First-principles data

RPBE run on diffusion of the Ni self-interstitial along the Σ11 (113)[1-10] symmetric tilt grain boundary in fluorite NiSi2 (remark: not checked against measurements; the defect's lowest form includes an antisite, and might come apart) finished: segregation energy from the same defect in bulk NiSi2 (negative if bound) = -1.48 eV